PET-OMAD-S (machine-learned potential) predicts that Al2InN6Sc2Y (C2, No. 5) (+0.8% uniaxial strain along [010]) has an average volume per atom of 11.1 Å³/atom.

PET-OMat-S (machine-learned potential) gives GeSiTi (F222, No. 22) (-3% uniaxial strain along [001]) an average volume per atom of 14.9 Å³/atom.

SCAN gives Au5Cu3Sn8 (P2/m, No. 10) a calculated band-gap energy of 0.00 eV.

PBE+U predicts that BiF9MnTl4 (Pmc21, No. 26) has a ΔEf of -2.40 eV/atom.

PBEsol gives Cd2MnTe4Zn (Cm, No. 8) (+1% uniaxial strain along [100]) a magnetization M of 0.62 μB/atom.

PBEsol gives Au3Cu2Pd2Si3 (P2/m, No. 10) (-0.8% uniaxial strain along [010]) a density of states N(E) averaged over approximately EF ± 0.2 eV of 0.310 states/eV per atom, a ΔE vs. the undeformed cell of 0.233 meV atom⁻¹ and a uniaxial tensile stress (negative in compression) of -0.624 GPa.

PBE gives AlNiRu2 (Fm-3m, No. 225) a density of states N(E) averaged over approximately EF ± 0.2 eV of 1.123 states/eV per atom and a ⟨vF⟩ of 2.741 10⁵ m/s.

PBE gives AlAs3GaIn (P3m1, No. 156) (remark: doubtful) a G_VRH of 30.03 GPa, a Hill-averaged Young's modulus of 76.49 GPa, an elastic stiffness coefficient c11 of 98.86 GPa, an elastic stiffness coefficient c12 of 41.81 GPa, an elastic stiffness coefficient c13 of 27.90 GPa and an elastic stiffness coefficient c33 of 114.2 GPa.

LDA predicts that a sheet of Sb2SeTe2 (-1.5% biaxial strain in its plane) has a calculated band-gap energy of 0.82 eV.

PBEsol predicts that CoCuNi2 (C2/m, No. 12) (-2% biaxial strain in the (001) plane) has an a-axis lattice constant of 7.990 Å, a b of 2.402 Å, a c-axis length of 4.375 Å, a density ρ of 9.588 g/cc, a mean nearest-neighbour (NN) spacing of 2.402 Å and a minimum first-shell distance around Ni of 2.402 Å.

SevenNet-l3i5 (machine-learned potential) gives HfO8Si2Sn (I-4m2, No. 119) a K0 of 201 GPa.

GFN1-xTB (tight binding) gives C6Si5Sn (Pm, No. 6) (+1.5% biaxial strain in the (001) plane) an average volume per atom of 11.8 Å³/atom.

GFN1-xTB (tight binding) gives ordered Hf0.25Ti0.75O2 (C222, No. 21) (+1.5% biaxial strain in the (100) plane) an average volume per atom of 10.9 Å³/atom.

GFN1-xTB (tight binding) predicts that ordered Ga0.25Al0.75As (Amm2, No. 38) (-3% uniaxial strain along [100]) has an average volume per atom of 21.9 Å³/atom.

PBE gives Fe6Ga4Li (R-3m, No. 166) (-1.5% biaxial strain in the (0001) plane) a density of states N(E) averaged over approximately EF ± 0.4 eV of 0.531 states/eV per atom, a spin polarisation near the Fermi level of -34.22 % and a largest on-site spin moment of 2.081 μB.

PBE predicts that hcp elemental tin has a density ρ of 7.108 g/cc, a mean nearest-neighbour (NN) spacing of 3.362 Å, an a-axis lattice constant of 3.434 Å, a c-axis length of 5.432 Å and a minimum distance from Sn to any other atom of 3.362 Å. When Sn (I41/amd) is measured, the density is 7.2984 g/cm³ (293 K).